compound, symmetry, theory, result
TlTe2S4, C2, r2SCAN+rVV10, electron occupation of the 3p subshell per sulfur atom 4.5; centre of gravity of the occupied S 3p states with respect to the top of the valence band -2.52 eV
MnMg5Se6, C2/m, r²SCAN, electron effective mass along an axis tilted 13 degrees from [10−1] 0.31 m_0; electron mass transverse to that direction 0.32 m_0
Cu2MgYGe2, P-3m1, r²SCAN, ρλ figure of merit along the worst transport axis 16.9 ×10⁻¹⁶ Ω m²
Ir2RuTi3, P4/mmm, r²SCAN, ħω_p 4.67 eV; √⟨v_F²⟩ 4.31 ×10⁵ m/s; product of electrical resistivity ρ and carrier mean free path λ 10.4 ×10⁻¹⁶ Ω m²; minimum unscreened plasma frequency 4.07 eV; largest intraband plasma frequency 5.68 eV; resistivity scaling figure of merit ρλ for the best axis 6.99 ×10⁻¹⁶ Ω m²
adamantane (C10H16), P-42_1c, r2SCAN+rVV10, electron occupation of the 2p subshell per carbon atom 3.2; centre of gravity of the occupied C 2p states with respect to the top of the valence band -3.70 eV; electron occupation of the 1s subshell per hydrogen atom 0.8; centre of gravity of the occupied H 1s states with respect to the top of the valence band -3.97 eV
SnZrHf2N, Cmcm, r²SCAN, G 63.2 GPa; E-modulus 167 GPa; Poisson's ratio 0.32; crystal density 10.8 g cm⁻³; bulk modulus 153 GPa; A^U 1.5
HfV3Ga2N2, P3m1, r²SCAN, net magnetic moment μ 0.0 μB/atom
CdAg2Rb3Cl9, P-3m1, r2SCAN+rVV10, ε_2^inter(3 eV) 0.04; ε_2^inter(5 eV) 1.0
Ag(NH3)CN, Pbcm, r2SCAN+rVV10, electric field gradient V_zz at Ag -28.8 ×10²¹ V/m²; η_Q(Ag) 0.08; electric field gradient V_zz at C -5.83 ×10²¹ V/m²; η_Q(C) 0.03
Li2PbSiS4, I-42m, r²SCAN, "hole effective mass in the ab plane 0.52 m_0; m*_h,∥c 0.84 m_0"
Zr2Y2O7, C2/m, r²SCAN, splitting of the top two valence bands 0.03 eV
AgPd3O6, Cmmm, r²SCAN, logarithmic volume derivative of the magnetic moment 0.27; bulk modulus 193 GPa